Compound & Case & Functional & Remark & Result \\
\hline
InGaZnO4 with an amorphous structure & O atom (bonded to 3 In; 3.11 Å from the defect) (the lower in coupling of 2 such) at an O vacancy holding one H (charge -1; as H on metal; the missing O was bonded to 1 In, 1 Ga and 1 Zn; nearest metals In at 1.5 Å, Ga at 1.6 Å, Ga at 2.6 Å, Ga at 3.5 Å and Ga at 3.6 Å) & LAK on r2SCAN geometries & such values missed their lab check; a learned potential made the glass; the structure isn't a minimum in HSE06; metals trap two of the electrons, and in HSE06 such forms are almost never as stable as charge +1 & ¹⁷O quadrupolar coupling constant C_Q 4.39 MHz \\
amorphous In-Zn oxide (In:Zn = 2:1) & O atom (bonded to 3 In and 1 Zn; 3.36 Å from the defect) at an O vacancy holding one H (charge -1; as H on metal; the missing O was bonded to 3 In and 1 Zn; nearest metals Zn at 1.8 Å, In at 1.8 Å, In at 2.2 Å, Zn at 2.9 Å and In at 3.2 Å) & DFT-r2SCAN & such values missed their lab check; a learned potential made the glass; it may ionize in a larger cell; metals trap two of the electrons, and in HSE06 such forms are almost never as stable as charge +1 & ¹⁷O quadrupolar coupling constant C_Q 3.73 MHz; electric field gradient asymmetry parameter 0.35 \\
In-Ga-O in the amorphous phase (In:Ga at. ratio 1:1) & O atom (bonded to 1 In and 2 Ga; 3.95 Å from the defect) at interstitial H (charge +1; as a hydroxyl; nearest metals Ga at 2.4 Å, In at 2.7 Å, In at 2.8 Å, Ga at 3.1 Å and Ga at 3.3 Å) & DFT-r2SCAN & such values missed their lab check; a learned potential made the glass & ¹⁷O quadrupolar coupling constant C_Q 3.97 MHz; electric field gradient asymmetry parameter 0.34 \\
Ga-Zn-O in the amorphous phase (Ga:Zn at. ratio 1:1) & O atom (bonded to 1 Ga and 3 Zn; 3.24 Å from the defect) at an O vacancy (charge 0; the missing O was bonded to 2 Ga and 1 Zn; nearest metals Ga at 1.4 Å, Zn at 1.8 Å, Ga at 2.1 Å, Ga at 3.3 Å and Zn at 3.3 Å) & DFT-r2SCAN & such values missed their lab check; a learned potential made the glass & ¹⁷O quadrupolar coupling constant C_Q -3.47 MHz; electric field gradient asymmetry parameter 0.72 \\
amorphous multicomponent oxide with In, Ga and Zn cations in a mole ratio of 1:3:2 & O atom (bonded to 2 Ga and 2 Zn at 1.91 to 2.17 Å), defect-free, quenched sample 3 & DFT-r2SCAN & such values missed their lab check; a learned potential made the glass; the sign means little, as η is near 1 & ¹⁷O quadrupolar coupling constant C_Q 2.97 MHz; electric field gradient asymmetry parameter 0.96 \\
In2O3 with an amorphous structure & O atom (bonded to 3 In; 3.83 Å from the defect) (the higher in coupling of 2 such) at an O vacancy (charge +2; the missing O was bonded to 3 In; nearest metals In at 2.4 Å, In at 2.6 Å, In at 2.8 Å, In at 3.8 Å and In at 3.9 Å) & LAK on r2SCAN geometries & such values missed their lab check; a learned potential made the glass & ¹⁷O quadrupolar coupling constant C_Q 5.01 MHz \\
amorphous In-Ga oxide (In:Ga = 1:5) & O atom (bonded to 1 In and 3 Ga; 3.99 Å from the defect) at an O vacancy holding one H (charge +1; as H on metal; the missing O was bonded to 3 Ga; nearest metals Ga at 1.8 Å, Ga at 1.8 Å, Ga at 2.2 Å, Ga at 3.5 Å and Ga at 3.9 Å) & DFT-r2SCAN & such values missed their lab check; a learned potential made the glass & ¹⁷O quadrupolar coupling constant C_Q -4.07 MHz; electric field gradient asymmetry parameter 0.47 \\
amorphous multicomponent oxide with In, Ga and Zn cations in a mole ratio of 2:3:1 & O atom (bonded to 2 Ga and 2 Zn at 1.90 to 2.15 Å), defect-free, quenched sample 2 & r2SCAN with semicore states & such values missed their lab check; a learned potential made the glass & ¹⁷O quadrupolar coupling constant C_Q -2.33 MHz \\
Ga-Zn-O in the amorphous phase (Ga:Zn at. ratio 2:1) & O atom (bonded to 3 Zn at 1.81 to 1.91 Å), defect-free, quenched sample 2 & HSE06 on r2SCAN geometries & such values missed their lab check; a learned potential made the glass & ¹⁷O quadrupolar coupling constant C_Q 5.37 MHz \\
amorphous In-Ga-Zn oxide (In:Ga:Zn = 2:2:1) & O atom (bonded to 2 In and 2 Zn; 3.04 Å from the defect) at interstitial H (charge +1; as a hydroxyl; nearest metals Zn at 2.4 Å, Zn at 2.6 Å, In at 2.7 Å, In at 2.7 Å and In at 2.8 Å) & HSE06 on r2SCAN geometries & such values missed their lab check; a learned potential made the glass & ¹⁷O quadrupolar coupling constant C_Q 2.38 MHz \\
amorphous multicomponent oxide with In, Ga and Zn cations in a mole ratio of 1:2:1 & O atom (bonded to 2 In and 2 Ga; 2.53 Å from the defect) at interstitial H (charge -1; as H on metal; nearest metals Zn at 1.6 Å, Ga at 1.8 Å, In at 3.1 Å, Ga at 3.2 Å and Ga at 3.2 Å) & HSE06 on r2SCAN geometries & such values missed their lab check; a learned potential made the glass; usually not the lowest form at this charge & ¹⁷O quadrupolar coupling constant C_Q 3.80 MHz \\